{"compound": "trigonal HgSCl", "space_group": "P-3m1, no. 164", "method": "r2SCAN+rVV10", "ρ [g/cm3]": 5.19, "formation energy ΔEcp relative to the most competing phases [meV atom⁻¹]": 322, "cohesive energy (E_coh) [eV atom⁻¹]": 1.93}
{"compound": "hexagonal LaZn3P3", "space_group": "P63/mmc, no. 194", "method": "r2SCAN+rVV10", "ρ [g/cm3]": 5.02, "formation energy ΔEcp relative to the most competing phases [meV atom⁻¹]": 14, "cohesive energy (E_coh) [eV atom⁻¹]": 3.59}
{"compound": "cubic Mo8Tc16AlSi7", "space_group": "Fm-3m, no. 225", "system": "ISPIN = 1", "method": "r2SCAN", "ρ [g/cm3]": 9.49, "cohesive energy (E_coh) [eV atom⁻¹]": 5.98, "density of states at the Fermi energy [per eV per atom]": 0.504}
{"compound": "triclinic Rb3AlO3", "space_group": "P-1, no. 2", "method": "r2SCAN", "ρ [g/cm3]": 3.81, "formation energy ΔEcp relative to the most competing phases [meV atom⁻¹]": 10, "cohesive energy (E_coh) [eV atom⁻¹]": 4.15}
{"compound": "LiYHf5Zr10O30", "space_group": "P1", "method": "r2SCAN", "ρ [g/cm3]": 6.92, "formation energy ΔEcp relative to the most competing phases [meV atom⁻¹]": 91, "cohesive energy (E_coh) [eV atom⁻¹]": 7.38}
{"compound": "WPt3", "space_group": "C2/m", "method": "r2SCAN", "ρ [g/cm3]": 20.99, "formation energy ΔEcp relative to the most competing phases [meV atom⁻¹]": 18, "cohesive energy (E_coh) [eV atom⁻¹]": 6.54, "density of states at the Fermi energy [per eV per atom]": 0.62}
{"compound": "rhombohedral CuAu3Be4", "space_group": "R3, no. 146", "method": "r2SCAN", "ρ [g/cm3]": 11.77, "formation energy ΔEcp relative to the most competing phases [meV atom⁻¹]": 40, "cohesive energy (E_coh) [eV atom⁻¹]": 3.78, "density of states at the Fermi energy [per eV per atom]": 0.26}
{"compound": "Fe5Al6", "space_group": "Immm", "method": "r2SCAN", "ρ [g/cm3]": 5.02, "formation energy ΔEcp relative to the most competing phases [meV atom⁻¹]": 48, "cohesive energy (E_coh) [eV atom⁻¹]": 4.28, "density of states at the Fermi energy [per eV per atom]": 0.40}
{"compound": "monoclinic ordered Ca4YNi8Ge0.5Si1.5", "space_group": "P21/c, no. 14", "method": "r2SCAN", "ρ [g/cm3]": 5.71, "formation energy ΔEcp relative to the most competing phases [meV atom⁻¹]": 81, "cohesive energy (E_coh) [eV atom⁻¹]": 4.25, "density of states at the Fermi energy [per eV per atom]": 0.56}
{"compound": "rhombohedral CdSnF6", "space_group": "R-3, no. 148", "method": "r2SCAN+rVV10", "ρ [g/cm3]": 5.05, "cohesive energy (E_coh) [eV atom⁻¹]": 3.90}
{"compound": "tetragonal Ta5Ni21Pt5Te10", "space_group": "I4, no. 79", "method": "r2SCAN", "ρ [g/cm3]": 10.45, "formation energy ΔEcp relative to the most competing phases [meV atom⁻¹]": 104, "cohesive energy (E_coh) [eV atom⁻¹]": 4.86, "density of states at the Fermi energy [per eV per atom]": 0.72}
{"compound": "monoclinic LiCa2IBr2ClF", "space_group": "P21/m, no. 11", "method": "r2SCAN+rVV10", "ρ [g/cm3]": 3.24, "formation energy ΔEcp relative to the most competing phases [meV atom⁻¹]": 107, "cohesive energy (E_coh) [eV atom⁻¹]": 4.04}
{"compound": "orthorhombic Ti8N8Te", "space_group": "Cmmm, no. 65", "system": "ISPIN = 1", "method": "r2SCAN", "ρ [g/cm3]": 4.96, "cohesive energy (E_coh) [eV atom⁻¹]": 6.30, "density of states at the Fermi energy [per eV per atom]": 0.335}
{"compound": "triclinic Cs2PbTe2", "space_group": "P-1, no. 2", "method": "r2SCAN", "ρ [g/cm3]": 4.49, "formation energy ΔEcp relative to the most competing phases [meV atom⁻¹]": 39, "cohesive energy (E_coh) [eV atom⁻¹]": 2.69}
{"compound": "tetragonal ZrIn2SiTe", "space_group": "P4/nmm, no. 129", "method": "r2SCAN+rVV10", "ρ [g/cm3]": 6.81, "cohesive energy (E_coh) [eV atom⁻¹]": 4.24, "density of states at the Fermi energy [per eV per atom]": 0.278}
{"compound": "triclinic Gd8AgGa7O24", "space_group": "P1, no. 1", "method": "r2SCAN", "ρ [g/cm3]": 8.10, "formation energy ΔEcp relative to the most competing phases [meV atom⁻¹]": 54, "cohesive energy (E_coh) [eV atom⁻¹]": 5.86}